Q: What does GLLB-SC give for cubic Li2S (+2.4% biaxial strain in the (111) plane, other dimensions held)?
A: The conduction-band effective mass is 0.43 m_e.

Task: estimate the DFT-PBEsol result for rutile-type RhO2 (at 3 GPa).
Answer: mean density of states in a window of roughly ±0.2 eV centred on EF 0.590 states/eV per atom, ħω_p (directional average) 3.793 eV, unscreened plasma energy in the basal plane 3.970 eV, c-axis unscreened plasma energy 3.412 eV, mean ρ0 × λ over crystal directions 10.91 10⁻¹⁶ Ω m² and basal-plane ρλ 10.48 10⁻¹⁶ Ω m²